OsSi [Pm$\bar{3}$m] / RPBE + Boltzmann transport (remark: the same calculation in r2SCAN missed its lab check) / EMFP at 295 K (ρλ product / phonon-limited resistivity): 31.2 nm / current-weighted electron mean free path at 295 K: 35.8 nm
gas-phase dissociative electron attachment e⁻ + i-C3F7I → i-C3F7 + I⁻, parent molecule: heptafluoro-2-iodopropane / PBE0-D3(BJ)//ωB97X-D3(BJ) (remark: not checked against measurements) / thermodynamic energy threshold E$_{thr}$ at 0 K: -0.95 eV
an O vacancy in amorphous In-Ga-Zn oxide (In:Ga:Zn = 1:4:1), 174-atom sample no. 1 / HISS + transition-state theory with r2SCAN prefactors (remark: a learned potential made the glass; not checked against measurements; corrected for the glass's own relaxation; a lower path may be missing) / log10 of the defect diffusion coefficient in cm²/s for charge state +2 at 100 °C: -35.4 / log10 of the defect diffusion coefficient in cm²/s for charge state +2 at 200 °C: -28.6 / log10 of the defect diffusion coefficient in cm²/s for charge state +2 at 300 °C: -24.1 / log10 of the defect diffusion coefficient in cm²/s for charge state +2 at 400 °C: -21.0
Ta(110) at a terrace loading of 3.3 Cl/nm², etch step *TaO + *Cl → TaOCl(g) (the Ta is an adatom, and takes Cl from the terrace), 1.23 nm² cell / r2SCAN+rVV10 (remark: not checked against measurements; the open-shell product is less sure) / ΔE$_{rxn}$ including desorption of the products: 6.10 eV / energy change on desorption of the gaseous product: 5.78 eV / desorption energy of the gas-phase product from its most stable adsorbed configuration found: 6.21 eV
gas-phase reaction Ta(SiMe3)F4 → TaF4 + SiMe3 / ωB97M-V//PBE0-D3(BJ) (remark: not checked against measurements) / reaction enthalpy for bond cleavage at 298 K: 243.7 kJ/mol / ΔG$_{rxn}$ at 298 K and 1 bar: 194 kJ/mol / ΔG$_{rxn}$ at 500 K and 1 bar: 157 kJ/mol / ΔG$_{rxn}$ at 700 K and 1 bar: 122 kJ/mol
P21/c HfO$_{2}$ with 3.12% of the cations replaced by Sr, charge-balanced by O vacancies at 1.56% site concentration, stress-free, one quasi-random Hf31SrO63 cell / HSE06 on r2SCAN+rVV10 geometries (remark: not checked against measurements) / computed energy gap (counting any defect levels): 5.4 eV
cubic CTa, germanium substituting for tantalum / DFT (PBEsol) (remark: not checked against measurements) / V$_{rel}$: 0.3 Å^3 / biaxial strain coefficient of the formation energy, (001) plane, tensile strain positive: -10 meV/% / dE_f/dε (uniaxial stress ∥ [100], tensile ε > 0): -4 meV/%
α-cristobalite SiO$_{2}$(101) with 4.9 Q³ silanols/nm², surface O atom (bonded to Si, and to Si of the adsorbate; 0.1 Å above the adsorbate-free surface's top heavy atom) beside the adsorbed product of the step O-SiH(NMe2)2* + H2O → O-SiH(NMe2)(OH)* + HNMe2 (earlier: SiH(NMe2)3 binds at O-H and loses NMe2 as HNMe2), coverage 0.61 per nm² / PBEsol ΔSCF on r2SCAN+rVV10 geometries (remark: its lab check passed, but had no case like this; the product may have lower forms) / BE(O 1s) relative to E$_{vac}$ of the surface prior to adsorption (single-line experimental calibration): 537.82 eV / E$_{B}$(O 1s) − E$_{B}$(substrate O 1s): -0.12 eV